Computed values

low-density non-crystalline InGaZnO₄ (mass density 4.75 g/cm³), O atom (bonded to 1 In and 2 Zn at 1.90 to 2.08 Å), defect-free, melt-quenched sample 3 / r2SCAN with semicore states (remark: such values missed their lab check; a learned potential made the glass) / ¹⁷O C_Q 3.95 MHz
a-InGaZnO (In:Ga:Zn = 1:3:2), O atom (bonded to 1 In, 2 Ga and 1 Zn at 1.89 to 2.30 Å), defect-free, melt-quenched sample 7 / DFT-r2SCAN (remark: such values missed their lab check; a learned potential made the glass; the sign means little, as η is near 1) / ¹⁷O C_Q -1.69 MHz / electric-field-gradient (EFG) asymmetry η 0.96
amorphous In-Ga oxide (In:Ga = 1:1), O atom (bonded to 1 In and 2 Ga at 1.83 to 2.09 Å), defect-free, quenched sample 3 / DFT-r2SCAN (remark: such values missed their lab check; a learned potential made the glass) / ¹⁷O C_Q 5.76 MHz / electric-field-gradient (EFG) asymmetry η 0.26
a-InGaZnO (In:Ga:Zn = 4:2:3), O atom (bonded to 2 In and 2 Zn; 3.82 Å from the defect) at interstitial H (charge -1; as a hydroxyl; nearest metals In at 2.6 Å, In at 2.8 Å, Zn at 2.8 Å, In at 2.9 Å and Zn at 3.0 Å) / HSE06 on r2SCAN geometries (remark: such values missed their lab check; a learned potential made the glass; it may ionize in a larger cell; metals trap two of the electrons, and in HSE06 such forms are almost never as stable as charge +1) / ¹⁷O C_Q 2.85 MHz
a-InGaZnO (In:Ga:Zn = 3:2:1), O atom (bonded to 3 In and 1 Zn; 3.88 Å from the defect) at an O vacancy holding one H (charge -1; as H on metal; the missing O was bonded to 2 In and 2 Ga; nearest metals Ga at 2.0 Å, In at 2.1 Å, In at 2.2 Å, Ga at 2.2 Å and In at 3.5 Å) / HSE06 on r2SCAN geometries (remark: such values missed their lab check; a learned potential made the glass; metals trap two of the electrons, and in HSE06 such forms are almost never as stable as charge +1) / ¹⁷O C_Q 3.98 MHz
amorphous In-Ga-Zn oxide (In:Ga:Zn = 5:1:3), O atom (bonded to 3 In and 1 Zn; 3.33 Å from the defect) at an O vacancy holding one H (charge +1; as H on metal; the missing O was bonded to 2 In and 2 Zn; nearest metals Zn at 1.7 Å, In at 2.5 Å, In at 2.7 Å, Zn at 2.8 Å and Ga at 3.1 Å) / HSE06 on r2SCAN geometries (remark: such values missed their lab check; a learned potential made the glass; includes a lasting rearrangement of the glass) / ¹⁷O C_Q 1.85 MHz
a-InGaZnO (In:Ga:Zn = 2:2:1), O atom (bonded to 2 In, 1 Ga and 1 Zn; 2.62 Å from the defect) at interstitial H (charge -1; as H on metal; nearest metals Zn at 1.8 Å, In at 1.8 Å, Ga at 2.5 Å, Ga at 3.1 Å and In at 3.2 Å) / LAK on r2SCAN geometries (remark: such values missed their lab check; a learned potential made the glass; usually not the lowest form at this charge; the sign means little, as η is near 1) / ¹⁷O C_Q 2.45 MHz
a-InGaZnO (In:Ga:Zn = 1:1:4), O atom (bonded to 2 In and 2 Zn at 2.02 to 2.30 Å), defect-free, melt-quenched sample 2 / LAK on r2SCAN geometries (remark: such values missed their lab check; a learned potential made the glass; the sign means little, as η is near 1) / ¹⁷O C_Q 3.06 MHz
a-InGaZnO (In:Ga:Zn = 5:1:6), O atom (bonded to 1 In and 3 Zn; to 3 Zn without the defect; 3.23 Å from the defect) at interstitial H (charge -1; as a hydroxyl; nearest metals Zn at 2.3 Å, Zn at 2.4 Å, Zn at 2.8 Å, Zn at 2.8 Å and In at 2.8 Å) / HSE06 on r2SCAN geometries (remark: such values missed their lab check; a learned potential made the glass; it may ionize in a larger cell; metals trap two of the electrons, and in HSE06 such forms are almost never as stable as charge +1; includes a lasting rearrangement of the glass) / ¹⁷O C_Q -2.07 MHz
amorphous In-Ga-Zn oxide (In:Ga:Zn = 2:1:3), O atom (bonded to 1 In and 3 Zn; 3.57 Å from the defect) at interstitial H (charge -1; as a hydroxyl; nearest metals Zn at 2.3 Å, Zn at 2.4 Å, Zn at 2.5 Å, In at 2.5 Å and Zn at 2.7 Å) / LAK on r2SCAN geometries (remark: such values missed their lab check; a learned potential made the glass; it may ionize in a larger cell; metals trap two of the electrons, and in HSE06 such forms are almost never as stable as charge +1; includes a lasting rearrangement of the glass) / ¹⁷O C_Q -2.89 MHz
In-Zn-O in the amorphous phase (In:Zn at. ratio 1:5), O atom (bonded to 1 In and 3 Zn; 3.48 Å from the defect) at an O vacancy holding one H (charge -1; as H on metal; the missing O was bonded to 4 Zn; nearest metals Zn at 1.8 Å, Zn at 1.9 Å, Zn at 2.2 Å, Zn at 2.8 Å and Zn at 3.4 Å) / DFT-r2SCAN (remark: such values missed their lab check; a learned potential made the glass; it may ionize in a larger cell; metals trap two of the electrons, and in HSE06 such forms are almost never as stable as charge +1) / ¹⁷O C_Q 0.94 MHz / electric-field-gradient (EFG) asymmetry η 0.82
amorphous In-Ga-Zn oxide (In:Ga:Zn = 2:1:1), O atom (bonded to 3 In and 1 Ga; 3.89 Å from the defect) at interstitial H (charge +1; as a hydroxyl; nearest metals Ga at 2.4 Å, In at 2.5 Å, Zn at 2.6 Å, In at 2.6 Å and Zn at 3.0 Å) / DFT-r2SCAN (remark: such values missed their lab check; a learned potential made the glass) / ¹⁷O C_Q 1.89 MHz / electric-field-gradient (EFG) asymmetry η 0.79
a-InGaZnO (In:Ga:Zn = 3:1:1), O atom (bonded to 3 In and 1 Ga; to 3 In and 1 Zn without the defect; 2.04 Å from the defect) at an O vacancy holding one H (charge +1; as H on metal; the missing O was bonded to 2 In and 1 Ga; nearest metals Ga at 1.6 Å, In at 2.2 Å, In at 2.6 Å, In at 3.2 Å and In at 3.6 Å) / LAK on r2SCAN geometries (remark: such values missed their lab check; a learned potential made the glass) / ¹⁷O C_Q -3.46 MHz
In-Ga-O in the amorphous phase (In:Ga at. ratio 2:1), O atom (bonded to 3 In and 1 Ga at 1.94 to 2.42 Å), defect-free, melt-quenched sample 2 / LAK on r2SCAN geometries (remark: such values missed their lab check; a learned potential made the glass) / ¹⁷O C_Q -1.20 MHz